Calculated properties

| crystal | symmetry | case | theory | remark | result |
|---|---|---|---|---|---|
| Sc4AsS3 | No. 139 | (001)-oriented surface | r2SCAN | - | surface energy 0.63 J m⁻² |
| Be2Si5H10 | No. 2 | - | HSE06 | - | computed VBM–CBM gap 3.20 eV |
| Hf2CS MAX phase | - | - | r2SCAN | - | shear modulus of elasticity 132 GPa; elastic modulus 320 GPa |
| RbInTe2 | I4/mcm | temperature: 300 | HSE06 | - | lattice thermal conductivity (LTC) along the highest-LTC direction, HSE06-BTE, 300 K 1.88 W/m·K; mean phonon thermal conductivity κph at 300 K for isotopically pure material (Boltzmann transport, HSE06) 0.95 W/m·K; four-phonon scattering fraction for heat-carrying phonons at 300 K (BTE, HSE06) 19.7 %; mean free path above which phonons carry half of the heat at 300 K (Boltzmann transport, HSE06) 7.9 nm; aa component of the lattice thermal conductivity tensor at 300 K (phonon Boltzmann equation, DFT-HSE06) 0.48 W/m·K; phononic thermal conductivity κph parallel to the crystallographic b axis at 300 K from the BTE at the HSE06 level 0.48 W/m·K |
| In3Ta2O6 | P63/mcm | - | r²SCAN+rVV10, from the optical spectrum | - | free-carrier plasma energy 5.14 eV |
| ordered CuSiAs1.5P0.5 | No. 35 | - | r2SCAN | - | shear modulus of elasticity 39 GPa; elastic modulus 102 GPa |
| Bi2CdTe4 | R-3m | - | HSE06 | - | computed lowest direct bandgap 0.96 eV |
| BiGeSe3 | R3m | - | r²SCAN+rVV10 | - | D_calc 6.79 g/cm3; energy relative to competing phases 114 meV atom⁻¹; atomization energy per atom 3.19 eV/atom; N(EF) 0.57 per eV per atom |
| ordered Zn2Ga0.5Al0.5 | No. 164 | - | r2SCAN | - | mean atomic volume 15.1 Å³ per atom |
| Li5Ti4Nb5SiO25 | P1 | - | HSE06 | - | computed lowest direct bandgap 3.97 eV |
| Na2SbAsSe4 | No. 2 | - | r²SCAN+rVV10 | - | formation energy from the elements -0.68 eV/atom |
| LaCuZnP2 | No. 156 | (0001)-oriented surface | r2SCAN | may be polar | surface energy 0.76 J m⁻² |